According to DFT-HSE06, monoclinic LiSeO2F (P21/m) has a mean bond length between the Li site and its 7 nearest neighbours of 2.419 Å.